Calculated properties

PBEsol run on monoclinic Pb1 S1 Sn1 Te1 (P2/m, no. 10) finished: mean atomic volume = 28.3 Å3/atom
HSE06 run on monoclinic Al6 Nb1 (C2/m, no. 12), +1.6% uniaxial strain along [001] finished: mean atomic volume = 16.7 Å3/atom